DFT results

As2 B2 In2 P1 Sb1 in Pm by HSE03+SOC (remark: doubtful: it relaxed to a cell whose proportions differ from the given one's by over 8%) => V/N 20.9 Å³ per atom
La1 P1 Zn5 in P4/mmm, same cell size and shape as LaPd₅P by r2SCAN+SOC => density of states within about 0.2 eV of the Fermi energy 0.518 states/eV per atom